DFT results

[harmonic phonons (r²SCAN+U, with PBEsol+U's Born charges)] NiSn(BO3)2 in R-3, element: Sn: root-mean-square displacement of Sn along one axis at 0 K by r2SCAN+U = 0.0296 Å, root-mean-square displacement of Sn along one axis at 298 K by r2SCAN+U = 0.055 Å